First-principles data

* C₁₂H₁₀ClIN₂ (No. 2): r²SCAN+rVV10 E_f 0.0 eV/atom
* Cu₂Te₃ (No. 166): r²SCAN+rVV10 computed Eg^SOC 0.00 eV